Calculated properties

(11$\bar{2}$0)-oriented Mg1 Te3 Zn2 surface in P3m1, 8.9 Å thick film / r2SCAN+rVV10 / surface energy σ 0.42 J/m2